Relaxed structures from a DFT study of N on Si's site at the intrinsic stacking fault on (111) in Si (Fd-3m)

They can include metastable forms and reference structures, such as a clean host or a free molecule. Learned potentials proposed many of the starting structures, and made any amorphous part.

A guest at one site (NSi191, net moment 1 μB), relaxed in r2SCAN:
192
Lattice="11.5496 -6.6682 0 0 13.3363 0 0 0 25.1894" pbc="T T T"
Si 5.781 -3.337 2.337
Si 9.639 -3.348 2.334
Si 3.829 -0.004 2.334
Si 7.699 0.001 2.333
Si 1.91 3.32 2.334
Si 5.768 3.331 2.337
Si 9.63 3.355 2.334
Si 0 6.676 2.337
Si 3.849 6.669 2.333
Si 7.72 6.664 2.334
Si 1.919 10.023 2.334
Si 0 0.001 2.519
Si 7.708 -4.449 3.122
Si 5.769 -1.109 3.111
Si 9.626 -1.116 3.111
Si 3.841 2.219 3.122
Si 7.704 2.228 3.111
Si 1.923 5.552 3.111
Si 5.78 5.559 3.111
Si 0 8.901 3.122
Si 3.845 8.896 3.111
Si 1.934 -1.116 3.168
Si 0 2.234 3.167
Si 9.615 5.552 3.167
Si 7.701 -4.445 5.481
Si 1.93 -1.113 5.518
Si 5.772 -1.11 5.474
Si 9.625 -1.114 5.474
Si 0 2.229 5.518
Si 3.849 2.223 5.481
Si 7.702 2.225 5.474
Si 1.924 5.554 5.474
Si 5.778 5.559 5.474
Si 9.62 5.555 5.518
Si 0 8.893 5.481
Si 3.847 8.894 5.474
Si 9.621 -5.554 6.282
Si 3.858 -2.227 6.28
Si 7.698 -2.221 6.261
Si 1.928 1.114 6.282
Si 5.776 1.113 6.261
Si 9.624 1.11 6.261
Si 3.851 4.447 6.261
Si 7.691 4.441 6.28
Si 0 4.456 6.28
Si 1.925 7.778 6.261
Si 5.773 7.781 6.261
Si 0 11.11 6.282
Si 9.622 -5.555 8.635
Si 3.856 -2.225 8.633
Si 7.7 -2.221 8.62
Si 1.928 1.113 8.635
Si 5.776 1.112 8.62
Si 9.624 1.111 8.62
Si 3.85 4.447 8.62
Si 7.694 4.443 8.633
Si 0 4.453 8.633
Si 1.926 7.78 8.62
Si 5.774 7.78 8.62
Si 0 11.111 8.635
Si 5.78 -3.336 9.418
Si 9.624 -3.33 9.417
Si 0 0.001 9.419
Si 3.854 -0.001 9.417
Si 7.7 0.001 9.411
Si 1.926 3.339 9.417
Si 5.77 3.332 9.418
Si 9.622 3.332 9.417
Si 0 6.674 9.418
Si 3.85 6.669 9.411
Si 7.696 6.668 9.417
Si 1.928 10 9.417
Si 5.777 -3.335 11.791
Si 9.625 -3.331 11.792
Si 0 0.001 11.793
Si 3.852 0 11.792
Si 7.7 0.001 11.787
Si 1.926 3.337 11.792
Si 5.773 3.333 11.791
Si 9.623 3.333 11.792
Si 0 6.671 11.791
Si 3.85 6.669 11.787
Si 7.698 6.668 11.792
Si 1.927 10.001 11.792
Si 9.623 -5.555 12.583
Si 3.853 -2.224 12.585
Si 7.699 -2.221 12.584
Si 1.927 1.113 12.583
Si 5.777 1.112 12.584
Si 9.624 1.11 12.584
Si 0 4.449 12.585
Si 3.851 4.448 12.584
Si 7.698 4.445 12.585
Si 1.926 7.779 12.584
Si 5.773 7.78 12.584
Si 0 11.112 12.583
Si 9.622 -5.555 14.957
Si 3.853 -2.224 14.961
Si 7.698 -2.22 14.957
Si 1.928 1.113 14.957
Si 5.778 1.113 14.957
Si 9.624 1.109 14.957
Si 0 4.449 14.961
Si 3.852 4.448 14.957
Si 7.697 4.445 14.961
Si 1.926 7.777 14.957
Si 5.772 7.781 14.957
Si 0 11.111 14.957
Si 9.622 -3.33 15.745
Si 0 0.001 15.738
Si 3.854 0.002 15.745
Si 1.928 3.338 15.745
Si 9.624 3.331 15.745
Si 7.696 6.67 15.745
Si 1.926 9.999 15.745
Si 5.778 -3.335 15.754
Si 7.7 0.001 15.75
Si 5.772 3.333 15.754
Si 0 6.672 15.754
Si 3.85 6.669 15.75
Si 5.782 -3.337 18.113
Si 9.622 -3.328 18.1
Si 0 0.001 18.09
Si 3.856 0 18.1
Si 7.7 0.001 18.107
Si 1.928 3.341 18.1
Si 5.768 3.331 18.113
Si 9.621 3.329 18.1
Si 0 6.677 18.113
Si 3.85 6.669 18.107
Si 7.693 6.669 18.1
Si 1.928 9.997 18.1
Si 7.709 -4.45 18.901
Si 1.93 -1.113 18.862
Si 5.779 -1.114 18.896
Si 9.625 -1.106 18.896
Si 0 2.229 18.862
Si 3.84 2.218 18.901
Si 7.695 2.222 18.896
Si 1.924 5.562 18.896
Si 5.771 5.554 18.896
Si 9.62 5.555 18.862
Si 0 8.903 18.901
Si 3.854 8.89 18.896
Si 1.926 -1.112 21.21
Si 0 2.225 21.21
Si 9.623 5.557 21.21
Si 7.714 -4.453 21.265
Si 5.778 -1.116 21.256
Si 9.627 -1.104 21.256
Si 3.835 2.215 21.265
Si 7.693 2.223 21.256
Si 1.922 5.564 21.256
Si 5.771 5.552 21.256
Si 0 8.909 21.265
Si 3.856 8.891 21.256
Si 9.655 -5.573 22.023
Si 3.845 -2.219 22.029
Si 7.71 -2.229 22.041
Si 1.894 1.095 22.023
Si 5.763 1.107 22.041
Si 9.626 1.125 22.041
Si 0 4.441 22.029
Si 3.839 4.439 22.041
Si 7.704 4.449 22.029
Si 1.923 7.793 22.041
Si 5.786 7.775 22.041
Si 0 11.15 22.023
Si 9.961 -5.75 24.36
Si 7.763 -2.282 24.396
Si 3.862 -2.229 24.388
Si 1.588 0.918 24.36
Si 5.69 1.087 24.397
Si 9.644 1.198 24.397
Si 3.785 4.386 24.397
Si 7.686 4.439 24.388
Si 0 4.461 24.388
Si 5.858 7.755 24.397
Si 1.904 7.866 24.397
Si 0 11.503 24.36
N 0 0.001 24.601
Si 9.72 -3.46 25.166
Si 5.797 -3.346 25.171
Si 3.691 -0.019 25.166
Si 7.699 0.001 25.167
Si 1.828 3.208 25.165
Si 5.752 3.322 25.171
Si 9.686 3.482 25.165
Si 7.858 6.649 25.165
Si 0 6.695 25.171
Si 3.849 6.669 25.167
Si 1.862 10.15 25.166

A guest at one site (NSi191, net moment 1 μB), relaxed in r2SCAN:
192
Lattice="11.5496 -6.6682 0 0 13.3363 0 0 0 25.1894" pbc="T T T"
N 11.084 6.4 0.169
Si 11.408 6.587 1.974
Si 9.617 -3.339 2.331
Si 3.828 -0.005 2.312
Si 7.683 -0.016 2.33
Si 11.536 -0.001 2.333
Si 1.909 3.319 2.312
Si 5.757 3.325 2.333
Si 9.588 3.313 2.345
Si 7.663 6.648 2.345
Si 3.827 6.663 2.33
Si 1.916 9.999 2.331
Si 5.767 9.992 2.333
Si 11.527 -4.54 2.972
Si 1.831 12.254 2.972
Si 5.751 -1.121 3.11
Si 9.611 -1.117 3.114
Si 3.831 2.213 3.109
Si 7.672 2.2 3.124
Si 11.533 2.222 3.114
Si 1.903 5.542 3.11
Si 5.741 5.545 3.124
Si 9.599 5.543 3.088
Si 3.838 8.883 3.114
Si 7.691 8.878 3.114
Si 11.538 -4.505 5.375
Si 1.867 12.246 5.375
Si 5.756 -1.117 5.465
Si 9.613 -1.122 5.467
Si 3.835 2.215 5.467
Si 7.683 2.21 5.477
Si 11.537 2.217 5.469
Si 1.91 5.545 5.465
Si 5.755 5.55 5.477
Si 9.618 5.554 5.452
Si 3.834 8.887 5.467
Si 7.688 8.884 5.469
Si 11.536 -2.268 6.204
Si 1.905 1.101 6.233
Si 7.69 4.441 6.243
Si 11.538 4.445 6.24
Si 9.618 7.771 6.24
Si 3.803 11.126 6.204
Si 7.684 -2.229 6.253
Si 5.757 1.103 6.26
Si 9.615 1.102 6.256
Si 3.833 4.436 6.26
Si 1.911 7.77 6.253
Si 5.761 7.777 6.256
Si 7.691 -2.225 8.61
Si 11.542 -2.247 8.578
Si 1.914 1.106 8.598
Si 5.765 1.107 8.615
Si 9.62 1.106 8.611
Si 3.841 4.441 8.615
Si 7.697 4.445 8.604
Si 11.547 4.447 8.602
Si 1.918 7.775 8.61
Si 5.767 7.779 8.611
Si 9.624 7.778 8.602
Si 3.825 11.121 8.578
Si 9.619 -3.338 9.398
Si 3.838 -0.003 9.398
Si 7.694 -0.003 9.404
Si 11.545 -0.018 9.385
Si 1.915 3.326 9.398
Si 5.772 3.333 9.401
Si 9.623 3.333 9.396
Si 3.844 6.665 9.404
Si 7.697 6.669 9.396
Si 11.545 6.666 9.401
Si 1.918 10.001 9.398
Si 5.756 10.008 9.385
Si 5.772 -3.328 11.768
Si 9.63 -3.33 11.777
Si 0.004 0.003 11.778
Si 3.85 0 11.778
Si 7.703 0.002 11.78
Si 1.924 3.336 11.778
Si 5.78 3.338 11.779
Si 9.631 3.337 11.774
Si 0.003 6.664 11.768
Si 3.852 6.671 11.78
Si 7.705 6.673 11.774
Si 1.93 10.006 11.777
Si 9.63 -5.552 12.572
Si 3.855 -2.221 12.582
Si 7.701 -2.222 12.571
Si 1.929 1.115 12.576
Si 5.777 1.113 12.572
Si 9.632 1.113 12.569
Si 3.852 4.447 12.572
Si 0.003 4.45 12.582
Si 7.707 4.451 12.571
Si 1.925 7.782 12.571
Si 5.779 7.786 12.569
Si 0.006 11.117 12.572
Si 9.639 -5.546 14.949
Si 5.786 1.118 14.95
Si 9.638 1.12 14.948
Si 3.86 4.453 14.95
Si 7.718 4.457 14.948
Si 5.788 7.788 14.948
Si 0.015 11.122 14.949
Si 3.869 -2.22 14.965
Si 7.712 -2.218 14.95
Si 1.938 1.12 14.953
Si 0.012 4.462 14.965
Si 1.935 7.789 14.95
Si 9.638 -3.325 15.748
Si 0.013 0.008 15.741
Si 3.863 0.006 15.749
Si 7.713 0.007 15.74
Si 1.936 3.343 15.749
Si 5.792 3.345 15.732
Si 9.642 3.342 15.742
Si 3.862 6.678 15.74
Si 7.715 6.68 15.742
Si 1.938 10.01 15.748
Si 5.799 -3.333 15.762
Si 0.012 6.69 15.762
Si 5.817 -3.337 18.131
Si 9.648 -3.322 18.109
Si 0.018 0.011 18.099
Si 3.87 0.009 18.109
Si 7.719 0.01 18.099
Si 1.942 3.348 18.109
Si 9.648 3.348 18.102
Si 5.803 3.351 18.087
Si 0.018 6.707 18.131
Si 3.868 6.681 18.099
Si 7.723 6.683 18.102
Si 1.946 10.018 18.109
Si 7.752 -4.45 18.941
Si 1.939 -1.098 18.897
Si 5.799 -1.106 18.892
Si 9.646 -1.096 18.892
Si 0.018 2.23 18.897
Si 3.881 2.242 18.872
Si 7.723 2.235 18.881
Si 1.941 5.576 18.892
Si 5.796 5.572 18.881
Si 9.644 5.569 18.884
Si 0.022 8.94 18.941
Si 3.873 8.903 18.892
Si 9.652 -1.094 21.249
Si 7.728 2.236 21.239
Si 3.899 2.252 21.227
Si 5.8 5.576 21.239
Si 9.642 5.568 21.242
Si 3.878 8.907 21.249
Si 7.784 -4.465 21.326
Si 1.938 -1.087 21.259
Si 5.803 -1.111 21.251
Si 0.027 2.224 21.259
Si 1.939 5.582 21.251
Si 0.025 8.975 21.326
Si 3.865 -2.207 22.032
Si 7.735 -2.222 22.042
Si 1.978 1.143 21.998
Si 5.809 1.118 22.022
Si 9.654 1.135 22.036
Si 0.021 4.452 22.032
Si 3.872 4.472 22.022
Si 7.716 4.456 22.034
Si 1.943 7.811 22.042
Si 5.809 7.795 22.036
Si 9.728 -5.611 22.16
Si 0.004 11.231 22.16
Si 2.091 1.208 24.316
Si 7.77 -2.288 24.392
Si 3.854 -2.206 24.387
Si 5.828 1.102 24.375
Si 9.658 1.133 24.387
Si 0.015 4.442 24.387
Si 7.686 4.438 24.394
Si 3.867 4.497 24.375
Si 5.81 7.799 24.387
Si 1.903 7.874 24.392
Si 11.426 4.764 24.576
Si 9.838 7.514 24.576
Si 9.713 -3.468 25.182
Si 5.79 -3.322 25.168
Si 3.899 0.011 25.155
Si 7.757 -0.03 25.167
Si 5.768 3.331 25.167
Si 1.958 3.372 25.155
Si 9.62 3.36 25.186
Si 0.017 6.677 25.168
Si 3.852 6.734 25.167
Si 7.719 6.652 25.186
Si 1.852 10.147 25.182

A guest at one site (NSi191, net moment 0.9 μB), relaxed in r2SCAN:
192
Lattice="11.5496 -6.6682 0 0 13.3363 0 0 0 25.1894" pbc="T T T"
Si 0.002 0 1.998
Si 5.783 -3.338 2.331
Si 9.634 -3.333 2.326
Si 3.849 -0.008 2.327
Si 7.701 0 2.327
Si 1.919 3.336 2.327
Si 5.77 3.33 2.331
Si 9.621 3.339 2.327
Si 0.002 6.676 2.331
Si 3.852 6.668 2.327
Si 7.704 6.661 2.327
Si 1.932 10.008 2.327
Si 1.877 -1.083 3.019
Si 0.002 2.166 3.019
Si 9.675 5.585 3.019
Si 7.709 -4.45 3.11
Si 5.778 -1.114 3.11
Si 9.627 -1.109 3.11
Si 3.843 2.218 3.111
Si 7.699 2.222 3.11
Si 1.926 5.559 3.11
Si 5.775 5.554 3.11
Si 0.002 8.9 3.11
Si 3.854 8.89 3.11
Si 1.894 -1.093 5.407
Si 0.002 2.185 5.407
Si 9.659 5.575 5.407
Si 7.703 -4.447 5.467
Si 5.774 -1.11 5.466
Si 9.626 -1.114 5.466
Si 3.85 2.221 5.467
Si 7.704 2.223 5.466
Si 1.927 5.554 5.466
Si 5.779 5.558 5.466
Si 0.002 8.893 5.467
Si 3.849 8.892 5.466
Si 9.632 -5.56 6.241
Si 3.829 -2.21 6.218
Si 1.922 1.108 6.241
Si 0.002 4.419 6.218
Si 7.724 4.458 6.218
Si 0.002 11.119 6.241
Si 7.699 -2.224 6.253
Si 5.777 1.113 6.253
Si 9.628 1.109 6.253
Si 3.854 4.444 6.253
Si 1.925 7.778 6.253
Si 5.776 7.782 6.253
Si 9.63 -5.559 8.603
Si 3.84 -2.216 8.587
Si 7.701 -2.223 8.61
Si 1.924 1.109 8.603
Si 5.777 1.112 8.61
Si 9.628 1.11 8.61
Si 0.002 4.431 8.587
Si 3.853 4.445 8.61
Si 7.714 4.452 8.587
Si 1.926 7.778 8.61
Si 5.777 7.78 8.61
Si 0.002 11.117 8.603
Si 5.768 -3.329 9.391
Si 9.628 -3.337 9.398
Si 0.002 0 9.402
Si 3.849 0 9.398
Si 7.702 0 9.402
Si 1.926 3.331 9.398
Si 5.786 3.339 9.391
Si 9.629 3.336 9.398
Si 0.002 6.657 9.391
Si 3.852 6.668 9.402
Si 7.705 6.668 9.398
Si 1.925 10.004 9.398
Si 5.773 -3.332 11.771
Si 9.628 -3.335 11.777
Si 0.002 -0.001 11.78
Si 3.851 -0.002 11.777
Si 7.702 0 11.779
Si 1.926 3.334 11.777
Si 5.781 3.336 11.771
Si 9.626 3.335 11.777
Si 0.002 6.663 11.771
Si 3.852 6.668 11.779
Si 7.703 6.666 11.777
Si 1.928 10.003 11.777
Si 9.626 -5.557 12.574
Si 3.853 -2.223 12.58
Si 7.701 -2.225 12.571
Si 1.928 1.111 12.574
Si 5.776 1.113 12.571
Si 9.629 1.11 12.571
Si 0.002 4.446 12.58
Si 3.854 4.443 12.571
Si 7.701 4.445 12.58
Si 1.925 7.779 12.571
Si 5.778 7.781 12.571
Si 0.002 11.112 12.574
Si 9.626 -5.557 14.951
Si 3.856 -2.226 14.961
Si 7.702 -2.224 14.95
Si 1.928 1.111 14.951
Si 5.776 1.111 14.95
Si 9.628 1.112 14.95
Si 0.002 4.45 14.961
Si 3.852 4.444 14.95
Si 7.698 4.442 14.961
Si 1.926 7.78 14.95
Si 5.778 7.779 14.95
Si 0.002 11.112 14.951
Si 9.626 -3.335 15.747
Si 0.002 -0.001 15.739
Si 3.853 0 15.747
Si 7.702 -0.001 15.742
Si 1.928 3.334 15.747
Si 9.627 3.333 15.747
Si 3.852 6.668 15.742
Si 7.701 6.668 15.747
Si 1.927 10.001 15.747
Si 5.785 -3.339 15.756
Si 5.769 3.329 15.756
Si 0.002 6.676 15.756
Si 5.793 -3.344 18.122
Si 9.628 -3.334 18.107
Si 0.002 -0.001 18.096
Si 3.852 -0.002 18.107
Si 7.702 -0.001 18.101
Si 1.926 3.334 18.107
Si 5.761 3.324 18.122
Si 9.625 3.334 18.107
Si 0.002 6.686 18.122
Si 3.852 6.668 18.101
Si 7.702 6.666 18.107
Si 1.928 10.002 18.107
Si 7.723 -4.459 18.926
Si 1.925 -1.111 18.887
Si 5.78 -1.115 18.892
Si 9.628 -1.108 18.892
Si 0.002 2.22 18.887
Si 3.83 2.21 18.926
Si 7.697 2.221 18.892
Si 1.925 5.561 18.892
Si 5.774 5.553 18.892
Si 9.628 5.557 18.887
Si 0.002 8.916 18.926
Si 3.856 8.89 18.892
Si 1.921 -1.108 21.245
Si 0.002 2.215 21.245
Si 9.633 5.56 21.245
Si 7.741 -4.469 21.304
Si 5.779 -1.118 21.251
Si 9.631 -1.106 21.251
Si 3.812 2.199 21.304
Si 7.694 2.223 21.251
Si 5.774 5.55 21.251
Si 1.923 5.562 21.251
Si 0.002 8.936 21.304
Si 3.859 8.891 21.251
Si 3.848 -2.221 22.033
Si 7.711 -2.229 22.038
Si 5.766 1.106 22.038
Si 9.627 1.122 22.038
Si 0.002 4.441 22.033
Si 3.842 4.439 22.038
Si 7.705 4.447 22.033
Si 1.926 7.79 22.038
Si 5.787 7.774 22.038
Si 9.686 -5.592 22.113
Si 1.867 1.076 22.114
Si 0.002 11.182 22.114
Si 7.742 -2.263 24.389
Si 3.856 -2.226 24.391
Si 5.722 1.096 24.389
Si 9.64 1.166 24.389
Si 3.811 4.406 24.389
Si 7.696 4.442 24.391
Si 0.002 4.451 24.391
Si 1.913 7.834 24.389
Si 5.831 7.764 24.389
Si 9.887 -5.708 24.494
Si 1.665 0.96 24.494
Si 0.001 11.415 24.494
Si 9.683 -3.417 25.17
Si 5.79 -3.342 25.166
N 0.001 0 25.172
Si 3.752 -0.008 25.17
Si 7.701 0 25.164
Si 1.87 3.252 25.17
Si 5.763 3.326 25.166
Si 9.669 3.424 25.17
Si 0.001 6.683 25.166
Si 3.851 6.668 25.164
Si 7.801 6.66 25.17
Si 1.884 10.092 25.17
